Computed values

WC run on ordered PtS1.4Se0.6 [P3m1], -0.8% uniaxial deformation along [1-100] (remark: doubtful) finished: computed electronic band gap = 0.00 eV
PBEsol run on ordered Ga0.75Al0.25N [R-3m], under biaxial strain of +1.5% in the (0001) plane finished: computed electronic band gap = 0.85 eV [experiment: Ga0.75Al0.25N (alloy, amorphous): optical gap = 4.1 eV (film, from transmission cutoff near 300 nm, UV-visible transmission)]
HSE06@PBE run on InGaAlN3 [Cm], under biaxial strain of +2.4% in the (010) plane finished: computed electronic band gap = 1.86 eV
BLYP run on RuNi [P4/mmm], +1.5% uniaxial deformation along [100] finished: computed electronic band gap = 0.00 eV
HSE06 run on CoSe2 [Pa-3], on the lattice of CoTe2 finished: computed electronic band gap = 0.00 eV [experiment: unstrained CoSe2 (pyrite, Pa-3): band gap = 0 eV (a metal, no gap)]
RPBE run on LaAu3SiAl [P2/m] finished: computed electronic band gap = 0.00 eV
r2SCAN run on ordered Hf0.5Zr0.5O2 [I4_1/amd] finished: computed electronic band gap = 3.99 eV
r2SCAN run on NaH6TeO6F [R3], -2.4% uniaxial strain along [0001] finished: computed electronic band gap = 4.23 eV
r2SCAN run on TiNb3CN3 [P4/mmm], under biaxial strain of -2% in the (001) plane finished: computed electronic band gap = 0.00 eV
HSE06@PBE run on CsKHCl [P4mm], +2.4% uniaxial strain along [001], other dimensions held finished: computed electronic band gap = 3.94 eV
optB86b-vdW+U run on brucite H2MgO2 finished: computed electronic band gap = 4.37 eV
PBEsol run on TiSi3O8 [P3m1] finished: computed electronic band gap = 4.30 eV
LDA run on Rh5Ni [P-6m2] finished: computed electronic band gap = 0.00 eV
PBEsol run on LiPb [Pmmn] finished: computed electronic band gap = 0.00 eV
PBEsol run on HfTi2VO8 [P2], under biaxial strain of +0.8% in the (010) plane finished: computed electronic band gap = 0.00 eV
PBE0@PBE run on CaCN2 [R-3m], under biaxial strain of -0.5% in the (0001) plane finished: computed electronic band gap = 5.64 eV